Calculated properties

Task: estimate the HSE result for intermetallic MnNi2Ga3 in P4/mmm, no. 123 (remark: not the ground state).
Answer: formation energy -0.3 eV per atom

Q: What does GGA-PBEsol give for Ge4Si7C in Pm, no. 6?
A: The cell volume per atom is 19 Å^3/atom.